Simulation summary

## dissociative electron capture by gaseous Ni(CO)₂(N₂) to form the Ni(CO)₂⁻ anion and neutral N₂
ωB97M-V//ωB97X-D3(BJ) results
remark: not checked against measurements; the double hybrid and the other functionals disagree
thermochemical threshold at 0 K: 0.04 eV

## the gas-phase dissociative electron attachment e⁻ + GaCl(OH)2 → GaCl(OH) + OH⁻
r2SCAN-D4//ωB97X-D3(BJ) results
remark: not checked against measurements
thermochemical threshold at 0 K: 2.50 eV

## the gas-phase dissociative ionization e⁻ + SiMe3F → SiMe3⁺ + F + 2 e⁻
B2GP-PLYP-D3(BJ)//ωB97X-D3(BJ) results
remark: not checked against measurements
thermochemical threshold at 0 K: 12.98 eV

## the gas-phase ion-pair formation e⁻ + Ti(OMe) → Ti⁺ + OCH3⁻ + e⁻
r2SCAN-D4//ωB97X-D3(BJ) results
remark: not checked against measurements; a ground state's spin is unsure
thermochemical threshold at 0 K: 9.25 eV

## reaction WH₂Cl₄(g) + e⁻ → WH₂Cl₃⁺(g) + Cl(g) + 2e⁻
ωB97M-V//ωB97X-D3(BJ) results
remark: not checked against measurements
thermochemical threshold at 0 K: 10.88 eV

## the gas-phase dissociative ionization e⁻ + GaMe(OtBu) → Ga(OtBu)⁺ + CH3 + 2 e⁻
r2SCAN-D4//ωB97X-D3(BJ) results
remark: not checked against measurements
thermochemical threshold at 0 K: 9.44 eV

## gas-phase dissociative electron attachment e⁻ + IrMeF → IrF⁻ + CH3
PBE0-D3(BJ)//ωB97X-D3(BJ) results
remark: not checked against measurements; a ground state's spin is unsure
thermochemical threshold at 0 K: 1.13 eV

## dissociative electron attachment to gas-phase CH₂I₂ yielding H⁻ and CHI₂
CCSD(T)//ωB97X-D3(BJ) results
remark: not checked against measurements
thermochemical threshold at 0 K: 3.35 eV

## gas-phase dissociative electron attachment e⁻ + SeMe(CF3) → SeMe⁻ + CF3
B2GP-PLYP-D3(BJ)//ωB97X-D3(BJ) results
remark: not checked against measurements
thermochemical threshold at 0 K: 1.01 eV

## gas-phase dissociative electron attachment e⁻ + C6F12O → i-C3F7 + CF3CF2CO⁻, parent molecule: perfluoro(2-methyl-3-pentanone)
PBE0-D3(BJ)//ωB97X-D3(BJ) results
remark: not checked against measurements
thermochemical threshold at 0 K: 1.46 eV

## gas-phase ion-pair formation e⁻ + Zr(NMe2)(OH)2 → Zr(OH)2⁺ + NMe2⁻ + e⁻
PBE0-D3(BJ)//ωB97X-D3(BJ) results
remark: not checked against measurements
thermochemical threshold at 0 K: 9.65 eV

## gas-phase TaF₃⁺ production via e⁻ + TaF₃(NH₂) → TaF₃⁺ + NH₂ + 2e⁻
PBE0-D3(BJ)//ωB97X-D3(BJ) results
remark: not checked against measurements
thermochemical threshold at 0 K: 11.89 eV

## the gas-phase dissociative ionization e⁻ + Ta(NtBu)Br → TaBr⁺ + NtBu + 2 e⁻
PBE0-D3(BJ)//ωB97X-D3(BJ) results
remark: not checked against measurements; a ground state's spin is unsure
thermochemical threshold at 0 K: 13.19 eV

## gas-phase dissociative ionization e⁻ + GeEtCl → GeCl + C2H5⁺ + 2 e⁻
r2SCAN-D4//ωB97X-D3(BJ) results
remark: not checked against measurements
thermochemical threshold at 0 K: 10.61 eV

## F atom loss on electron ionization of gaseous CF₃CHFCHF₂ leaving a rearranged CHF₂CHCF₃⁺ cation and 2 free electrons, parent molecule: 1,1,1,2,3,3-hexafluoropropane
PBE0-D3(BJ)//ωB97X-D3(BJ) results
thermochemical threshold at 0 K: 13.62 eV

## MoHF₂ + F⁺ + 2e⁻ channel in the electron ionization of gas-phase MoHF₃
CCSD(T)//ωB97X-D3(BJ) results
remark: not checked against measurements
thermochemical threshold at 0 K: 22.50 eV

## gas-phase dissociative ionization e⁻ + n-C3F7OCH3 → n-C3F7⁺ + OCH3 + 2 e⁻, parent molecule: heptafluoropropyl methyl ether
r2SCAN-D4//ωB97X-D3(BJ) results
thermochemical threshold at 0 K: 13.10 eV

## the gas-phase dissociative ionization e⁻ + Rh(allyl) → Rh⁺ + allyl + 2 e⁻
PBE0-D3(BJ)//ωB97X-D3(BJ) results
remark: not checked against measurements; an atom's spin-orbit lowering may be too small
thermochemical threshold at 0 K: 10.41 eV

## dissociative electron attachment to gas-phase AlFCl₂ yielding Cl⁻ and AlFCl
ωB97M-V//ωB97X-D3(BJ) results
remark: not checked against measurements
thermochemical threshold at 0 K: 1.44 eV

## the gas-phase dissociative ionization e⁻ + HfI(NMe2)2 → HfI(NMe2) + NMe2⁺ + 2 e⁻
ωB97M-V//ωB97X-D3(BJ) results
remark: not checked against measurements; a ground state's spin is unsure; the ion is taken intact, though it has a lower isomer
thermochemical threshold at 0 K: 12.72 eV

## gas-phase dissociative electron attachment e⁻ + InMe(NEt2) → InMe⁻ + NEt2
B2GP-PLYP-D3(BJ)//ωB97X-D3(BJ) results
remark: not checked against measurements
thermochemical threshold at 0 K: 0.97 eV

## gas-phase ion-pair dissociation e⁻ + WCl₄(NH₂) → WCl₃(NH₂)⁺ + Cl⁻ + e⁻
PBE0-D3(BJ)//ωB97X-D3(BJ) results
remark: not checked against measurements
thermochemical threshold at 0 K: 7.17 eV

## gas-phase dissociative electron attachment e⁻ + RhCp(N2) → Rh(N2) + Cp⁻
r2SCAN-D4//ωB97X-D3(BJ) results
remark: not checked against measurements; a ground state's spin is unsure
thermochemical threshold at 0 K: 1.61 eV

## the gas-phase dissociative ionization e⁻ + Ga(allyl)Me2 → GaMe2⁺ + allyl + 2 e⁻
B2GP-PLYP-D3(BJ)//ωB97X-D3(BJ) results
remark: not checked against measurements
thermochemical threshold at 0 K: 8.46 eV

## the gas-phase dissociative ionization e⁻ + Sn(O2CH)2 → Sn(O2CH)⁺ + O2CH + 2 e⁻
ωB97M-V//ωB97X-D3(BJ) results
remark: not checked against measurements
thermochemical threshold at 0 K: 11.18 eV

## electron-induced cleavage of a free Mo(CO)(N₂) molecule into neutral Mo(N₂), the CO⁺ fragment ion and 2 outgoing electrons
CCSD(T)//ωB97X-D3(BJ) results
remark: not checked against measurements; a ground state's spin is unsure; a ligand is only loosely held, with no true bond
thermochemical threshold at 0 K: 15.01 eV

## dissociative electron attachment to gas-phase TeHCl yielding H⁻ and TeCl
PBE0-D3(BJ)//ωB97X-D3(BJ) results
remark: not checked against measurements
thermochemical threshold at 0 K: 1.92 eV

## gas-phase ion-pair formation e⁻ + SnEt2 → SnEt⁺ + C2H5⁻ + e⁻
ωB97M-V//ωB97X-D3(BJ) results
remark: not checked against measurements
thermochemical threshold at 0 K: 9.05 eV

## dissociative attachment (e + Zn(NiPr₂) → NiPr₂⁻ + Zn, gas phase)
ωB97M-V//ωB97X-D3(BJ) results
remark: not checked against measurements
thermochemical threshold at 0 K: -0.29 eV

## the gas-phase ion-pair formation e⁻ + TiOF → TiO⁺ + F⁻ + e⁻
B2GP-PLYP-D3(BJ)//ωB97X-D3(BJ) results
remark: not checked against measurements
thermochemical threshold at 0 K: 9.25 eV

## gas-phase dissociative ionization e⁻ + InCl2(OMe) → InCl2 + OCH3⁺ (rearranged) + 2 e⁻
PBE0-D3(BJ)//ωB97X-D3(BJ) results
remark: not checked against measurements
thermochemical threshold at 0 K: 10.01 eV

## gas-phase Fe(CO)₂(NO)⁺ production via e⁻ + Fe(CO)₂(NO)₂ → Fe(CO)₂(NO)⁺ + NO + 2e⁻
r2SCAN-D4//ωB97X-D3(BJ) results
remark: not checked against measurements
thermochemical threshold at 0 K: 10.25 eV